Calculated properties

Within DFT-PBEsol, Al4 As1 N1 P2 in P-4m2 is found to have an average volume per atom of 17.8 Å3/atom. Au2 Pd1 Zn2 in R-3m (under biaxial strain of -1% in the (0001) plane) was studied in hybrid DFT (HSE06), where its min. optical phonon freq. at Γ (imag. as negative) equals 97.46 cm-1. Within MACE-MPA-0 (machine-learned potential), Ti1 W2 in Cmcm is found to have a min. optical phonon freq. at Γ (imag. as negative) of 111.0 cm-1. Within DFT (r2SCAN), SbGaAlAs3 in C2221 is found to have an average volume per atom of 25.3 Å3/atom.